Calculated properties

r²SCAN gives Rh$_{5}$Sn in C2/m a σ$_{abs}$/V for a small spherical nanoparticle in water at λ = 400–700 nm of 11 μm²/μm³ and a σ$_{abs}$/V for a small spherical nanoparticle in water at λ = 700–1350 nm of 2.5 μm²/μm³.
r²SCAN gives Sc$_{3}$Ir$_{2}$Zn$_{3}$ in P$\bar{6}$2m a σ$_{abs}$/V for a small spherical nanoparticle in water at λ = 400–700 nm of 18 μm²/μm³ and a σ$_{abs}$/V for a small spherical nanoparticle in water at λ = 700–1350 nm of 3.9 μm²/μm³.
r²SCAN predicts that Ir2InGa in P4/mmm has a σ$_{abs}$/V for a small spherical nanoparticle in water at λ = 400–700 nm of 18 μm²/μm³ and a σ$_{abs}$/V for a small spherical nanoparticle in water at λ = 700–1350 nm of 7.7 μm²/μm³.
r²SCAN predicts that PtAu$_{2}$Sn$_{4}$ in C2/m has a σ$_{abs}$/V for a small spherical nanoparticle in water at λ = 400–700 nm of 12 μm²/μm³ and a σ$_{abs}$/V for a small spherical nanoparticle in water at λ = 700–1350 nm of 3.9 μm²/μm³.